Within M06, NaAgCdSeS in P3m1 (+1.5% [1-100] uniaxial strain) is found to have a computed smallest direct gap of 1.475 eV. cubic K2TeBr6 in Fm-3m was studied in PBEsol+D3(BJ), where its computed smallest direct gap equals 2.257 eV. As measured, unstrained InN (zincblende, F-43m) has a band gap of 0.61 eV (direct). InN in F-43m (+2.25% shear, axes [110] and [001]) was studied in HSEsol, where its computed smallest direct gap equals 0.503 eV, its energy relative to the unstrained cell equals 2.540 meV/atom and its shear stress equals 2.277 GPa. Within evGW0@r2SCAN, Fe3AlInSi3 in P-1 (-1% biaxial strain in the (001) plane) (remark: doubtful) is found to have a computed smallest direct gap of 0.871 eV. Mg2MnN3 in P-1 (-3% [001] uniaxial strain) was studied in PBEsol (remark: doubtful: the gap is so narrow that the bands may be crossed or inverted), where its computed smallest direct gap equals 0.236 eV. When unstrained Kr (solid, Fm-3m) is measured, the band gap is 11.7 eV (20 K, optical absorption). Within HSE06+D3, Kr in Fm-3m ((111)-plane biaxial strain: +3%, cell clamped out of plane) is found to have a computed smallest direct gap of 8.611 eV and a hole mass (harmonic mean over directions) of 3.008 m_e. Within r²SCAN, InGa6As4Sb3 in Cm (remark: doubtful: the gap is so narrow that the bands may be crossed or inverted) is found to have a computed smallest direct gap of 0.022 eV. In the lab, unstrained HgSe (F-43m) shows a band gap of 0.0 eV (zero-gap material). cinnabar-type HgSe in P3221 (+2.4% shear strain between [11-20] and [1-100]) was studied in TASK, where its computed smallest direct gap equals 1.454 eV. ordered In0.5Sc0.5N in Pmc21 (constrained to the InGaN2 lattice) was studied in PBEsol, where its computed smallest direct gap equals 2.614 eV. Within HSE06, ordered Al0.5Ga0.5PTe2Se2 in P1 is found to have a computed smallest direct gap of 1.485 eV. Experimentally, Cu2ZnSiTe4 (I-42m) has a band gap of 1.47 eV (stannite, 300 K, direct). Within B3LYP, stannite Cu2ZnSiTe4 in I-42m is found to have a computed smallest direct gap of 1.462 eV. Within rev-vdW-DF2, Cl in Cmce (+0.75% uniaxial strain along [100]) is found to have a computed smallest direct gap of 2.148 eV. Cs3GaF6 in I4/mmm was studied in HSE06, where its computed smallest direct gap equals 7.797 eV and its median energy of the optical transitions equals 15.43 eV. C4Cl4S3 in P-1 (at 4.5 GPa) was studied in HSE06+D3(BJ), where its computed smallest direct gap equals 2.805 eV and its hole mass (harmonic mean over directions) equals 3.661 m_e. C50H48N6O2 in P-1 was studied in SCC-DFTB+LJ (tight binding), where its computed smallest direct gap equals 0.741 eV. Within LDA, NaH6PO6 in P212121 (at 7.5 GPa) is found to have a computed smallest direct gap of 5.811 eV. In6GaAs7 in R3 was studied in r2SCAN+rVV10, where its computed smallest direct gap equals 0.221 eV. Within HSE03, Ag2CdSiS3Te in Cm (+2.4% equibiaxial strain in (001)) is found to have a computed smallest direct gap of 1.430 eV. In experiments on Ag2O (Pn-3m), the band gap is 1.2 eV (300 K). Ag2O in Fd-3m was studied in PBEsol, where its computed smallest direct gap equals 0.911 eV. Li2BaSiO4 in I-42m (-1% equibiaxial strain in (100)) was studied in B3PW91, where its computed smallest direct gap equals 6.866 eV and its median energy of the optical transitions equals 13.11 eV. Within TPSS, Al4PSb3 in R3m is found to have a computed smallest direct gap of 0.515 eV. C4H10N12O8 in C2/c (at 6 GPa) was studied in rVV10, where its computed smallest direct gap equals 2.995 eV. Within r2SCAN0, GeIn2S4 in C2/m is found to have a computed smallest direct gap of 2.526 eV. Within MS1, HfSn2S6 in C2/m is found to have a computed smallest direct gap of 1.508 eV.